Compound, Functional, Remark, Activation barrier relative to the adsorbed reactant [eV]
decomposition of adsorbed MoO((CH3)3CN) to adsorbed Mo((CH3)3CN) and adsorbed O on Mo(111), rev-vdW-DF2, this method missed its lab check, 1.19